r2SCAN+D3(BJ) run on Hf2S3Se [Pm], two-dimensional (2D) nanosheet, number of layers: 3 (remark: doubtful: two programs disagree under rVV10) finished: hole effective mass (harmonic mean over directions) = 0.244 m_0
HSE06 run on K2CdSnS4 [I-4], (100) surface plane, t_film = 14.5 Å finished: mean nearest-neighbour (NN) spacing = 2.607 Å, separation of the film's two opposite outermost atomic planes = 13.15 Å, minimum atomic pair distance r_min = 2.311 Å
r2SCAN run on Ti2W [P-3m1], Ta at the Ti position, on 1 of 36 sublattice sites finished: ΔE_sub = -0.12 eV
PBEsol run on Ti2Ru3Ni2Al3 [P4mm], (110) surface, 4.3 Å film finished: work function = 4.65 eV
r2SCAN run on Ti2ZnGe3 [Amm2], (010) surface plane, t_film = 5.5 Å (remark: doubtful: the cells may differ in a second way, such as a distortion that only some of them made, so their differences needn't come from the stated change) finished: work function = 4.52 eV
HSE06 run on Ta2Nb3Ni [R-3m] finished: density of states N(E) averaged over approximately EF ± 0.4 eV = 0.783 states/eV per atom
rev-vdW-DF2 run on PtIn5 [I4/mcm], (100) surface plane, t_film = 3.5 Å finished: work function = 4.16 eV
PBEsol run on V2FeNiSn2 [I-42d], (110) surface plane, t_film = 6.1 Å (remark: doubtful) finished: surface energy per unit area = 2.12 J/m²
N12 run on Ti5Al2C3 MAX phase finished: density of states N(E) averaged over approximately EF ± 0.4 eV = 0.379 states/eV per atom
LDA run on Hf3S3Se2Te, neutral S-on-Se antisite in a sheet, 36-atom host supercell finished: conduction band minimum below the vacuum level = 5.16 eV
r2SCAN run on NbMoN2 [Pmma], neutral missing N atom (next to 4 Mo and 2 Nb), relative to the pure elements, supercell of 32 atoms finished: ΔEf = 2.42 eV
PET-MAD-S 1.6 (machine-learned potential) run on Ta3MoZn8 [P3m1], neutral missing Zn atom (site 3 of 4), relative to the pure elements, supercell of 36 atoms finished: ΔEf = 1.63 eV